Crystal  System  Theory  Remark  Result
N-decorated O vacancy near the interface of amorphous Al2O3 on amorphous InGaZnO4  at a depth of 0.6 Å in amorphous Al2O3 from interface 1  HSE06 hybrid DFT  one site in one model; the glass itself may hold the carrier; includes a wider rearrangement of the stack; this method missed its lab check  transition level above valence band of amorphous InGaZnO4 (+2/0) 1.84 eV; transition level above valence band of amorphous InGaZnO4 (+2/-1) 1.77 eV
an O vacancy with added NH near the interface of amorphous SiO2 on amorphous InGaZnO4 (model 2)  2.3 Å into the amorphous InGaZnO4 from interface 1  r2SCAN meta-GGA  one site in one model; the glass itself may hold the carrier; the passivant doesn't stay bonded at the defect; includes a wider rearrangement of the stack; an unsure charge correction; the same calculation in HSE06 missed its lab check  transition level above valence band of amorphous InGaZnO4 (+4/+3) 0.12 eV; transition level above valence band of amorphous InGaZnO4 (+3/+2) 0.62 eV